DFT results

Crystal, Case, Theory, Remark, Result
amorphous oxide with a metal composition of In:Ga:Zn = 1:2:1, "melt-quench model no. 1, without defects", r²SCAN ΔSCF, such values missed their lab check; a learned potential made the glass, change in the mean binding-energy difference O 1s less In 3d (relative to crystalline In2O3) 0.20 eV; change in the mean binding-energy difference O 1s less Ga 2p (relative to crystalline β-Ga2O3) -0.20 eV; change in the mean binding-energy difference O 1s less Zn 2p (relative to crystalline ZnO) -0.23 eV
amorphous oxide with a metal composition of In:Ga:Zn = 4:2:3, "melt-quench model no. 4, without defects", HSE06 ΔSCF on r²SCAN geometries, such values missed their lab check; a learned potential made the glass, change in the mean binding-energy difference O 1s less In 3d (relative to crystalline In2O3) 0.07 eV; change in the mean binding-energy difference O 1s less Ga 2p (relative to crystalline β-Ga2O3) -0.34 eV; change in the mean binding-energy difference O 1s less Zn 2p (relative to crystalline ZnO) -0.33 eV
amorphous oxide of In and Zn in the atomic ratio 2:1, "melt-quench model no. 2, without defects", r²SCAN ΔSCF, such values missed their lab check; a learned potential made the glass, change in the mean binding-energy difference O 1s less In 3d (relative to crystalline In2O3) -0.14 eV; change in the mean binding-energy difference O 1s less Zn 2p (relative to crystalline ZnO) -0.52 eV
a-InGaZnO4 at a low density of 5.53 g/cm³, "melt-quench model no. 3, without defects", LAK ΔSCF on r²SCAN geometries, such values missed their lab check; a learned potential made the glass, change in the mean binding-energy difference O 1s less In 3d (relative to crystalline In2O3) 0.19 eV; change in the mean binding-energy difference O 1s less Ga 2p (relative to crystalline β-Ga2O3) -0.19 eV; change in the mean binding-energy difference O 1s less Zn 2p (relative to crystalline ZnO) -0.36 eV
amorphous oxide with a metal composition of In:Ga:Zn = 2:2:1, "melt-quench model no. 7, without defects", HSE06 ΔSCF on r²SCAN geometries, such values missed their lab check; a learned potential made the glass, change in the mean binding-energy difference O 1s less In 3d (relative to crystalline In2O3) 0.03 eV; change in the mean binding-energy difference O 1s less Ga 2p (relative to crystalline β-Ga2O3) -0.31 eV; change in the mean binding-energy difference O 1s less Zn 2p (relative to crystalline ZnO) -0.24 eV
amorphous oxide of In and Zn in the atomic ratio 1:2, "melt-quench model no. 1, without defects", LAK ΔSCF on r²SCAN geometries, such values missed their lab check; a learned potential made the glass, change in the mean binding-energy difference O 1s less In 3d (relative to crystalline In2O3) -0.07 eV; change in the mean binding-energy difference O 1s less Zn 2p (relative to crystalline ZnO) -0.62 eV
amorphous oxide with a metal composition of In:Ga:Zn = 3:1:2, "melt-quench model no. 4, without defects", HSE06 ΔSCF on r²SCAN geometries, such values missed their lab check; a learned potential made the glass, change in the mean binding-energy difference O 1s less In 3d (relative to crystalline In2O3) 0.02 eV; change in the mean binding-energy difference O 1s less Ga 2p (relative to crystalline β-Ga2O3) -0.30 eV; change in the mean binding-energy difference O 1s less Zn 2p (relative to crystalline ZnO) -0.38 eV
amorphous In-Zn oxide (In:Zn = 1:1), "defect-free, quenched sample 3", r²SCAN ΔSCF, such values missed their lab check; a learned potential made the glass, change in the mean binding-energy difference O 1s less In 3d (relative to crystalline In2O3) 0.04 eV; change in the mean binding-energy difference O 1s less Zn 2p (relative to crystalline ZnO) -0.50 eV
amorphous oxide with a metal composition of In:Ga:Zn = 5:1:3, "melt-quench model no. 2, without defects", HSE06 ΔSCF on r²SCAN geometries, such values missed their lab check; a learned potential made the glass, change in the mean binding-energy difference O 1s less In 3d (relative to crystalline In2O3) -0.03 eV; change in the mean binding-energy difference O 1s less Ga 2p (relative to crystalline β-Ga2O3) -0.42 eV; change in the mean binding-energy difference O 1s less Zn 2p (relative to crystalline ZnO) -0.55 eV
amorphous oxide with a metal composition of In:Ga:Zn = 2:1:2, "melt-quench model no. 2, without defects", r²SCAN ΔSCF, such values missed their lab check; a learned potential made the glass, change in the mean binding-energy difference O 1s less In 3d (relative to crystalline In2O3) 0.01 eV; change in the mean binding-energy difference O 1s less Ga 2p (relative to crystalline β-Ga2O3) -0.35 eV; change in the mean binding-energy difference O 1s less Zn 2p (relative to crystalline ZnO) -0.42 eV
amorphous oxide with a metal composition of In:Ga:Zn = 5:1:6, "melt-quench model no. 1, without defects", LAK ΔSCF on r²SCAN geometries, such values missed their lab check; a learned potential made the glass, change in the mean binding-energy difference O 1s less In 3d (relative to crystalline In2O3) -0.01 eV; change in the mean binding-energy difference O 1s less Ga 2p (relative to crystalline β-Ga2O3) -0.52 eV; change in the mean binding-energy difference O 1s less Zn 2p (relative to crystalline ZnO) -0.47 eV
amorphous oxide of In and Zn in the atomic ratio 1:5, "melt-quench model no. 2, without defects", r²SCAN ΔSCF, such values missed their lab check; a learned potential made the glass, change in the mean binding-energy difference O 1s less In 3d (relative to crystalline In2O3) -0.11 eV; change in the mean binding-energy difference O 1s less Zn 2p (relative to crystalline ZnO) -0.46 eV